When Sr2HfTiO6 (P4/mmm) is calculated with PBEsol (remark: doubtful), the hole effective mass (harmonic mean over directions) is 1.332 m_e.
We ran PBEsol on RbAlSiO4 (P63) (remark: doubtful) and found that its hole effective mass (harmonic mean over directions) is 1.926 m_e.
When MgCdZn2S4 (P3m1) (under biaxial strain of +1.5% in the (0001) plane, other dimensions fixed) is calculated with r2SCAN, the hole effective mass (harmonic mean over directions) is 0.584 m_e, the E_strain is 4.494 meV atom⁻¹ and the average of the two in-plane principal stresses (tension taken as positive) is 2.139 GPa.
When MgGeN2 (R3m) is calculated with r2SCAN (remark: doubtful), the hole effective mass (harmonic mean over directions) is 0.573 m_e.